Computed values

pyrargyrite Ag3SbS3 (R3c) / DD-RSH-CAM with spin-orbit coupling / theoretical band gap Eg: 1.68 eV; vs measured: optical gap = 1.93 eV (pyrargite, single crystal, 300 K, absorption edge)
B3O2F5 (Cc, #9) / GW (G0W0@r2SCAN) / theoretical band gap Eg: 13.54 eV
Cu2In2Mo9Se11 (C2/c, #15) / DFT-HSE06 / theoretical band gap Eg: 1.25 eV
osmium dioxide (P42/mnm, #136) / DFT-HSE06 / theoretical band gap Eg: 0.44 eV
CdPo (F-43m) / DFT-r2SCAN (remark: without spin-orbit coupling) / theoretical band gap Eg: 0.00 eV
Na2Li4GeSbS2 (I-4m2, #119) / vdW-DF3-opt2 / theoretical band gap Eg: 0.00 eV
Cs3K7Zn4Sn4Te17 (R3m, #160) / DFT-HSE06 / theoretical band gap Eg: 1.36 eV
ordered RuSe1.5S0.5 (R-3, #148) / DFT-HSE06 / theoretical band gap Eg: 1.24 eV
LaTa3O9 (Pnma, #62) / DFT-HSE06 / theoretical band gap Eg: 4.33 eV; vs measured: LaTa3O9 (perovskite): band gap = 3.87 eV
HfSn3O8 (Cmmm, #65) / DFT-HSE06 / theoretical band gap Eg: 3.72 eV
BiNbO4 (C2/c) / DFT-HSE06 / theoretical band gap Eg: 3.66 eV; vs measured: BiNbO4 (phase not stated): band gap = 3.5 eV
ZnGaSnAs3 (C2221, #20) / DFT-HSE06 / theoretical band gap Eg: 0.89 eV
ZnIn2SnP4 (I-42m, #121) / DFT-r2SCAN / theoretical band gap Eg: 1.07 eV
Sr3MoO6 (P21/c, #14) / DFT-HSE06 / theoretical band gap Eg: 3.70 eV
Bi2BeB2O7 (P-421m) / DFT-HSE06 / theoretical band gap Eg: 3.74 eV
CaNb2O4 (Pbcm) / DFT-HSE06 / theoretical band gap Eg: 2.17 eV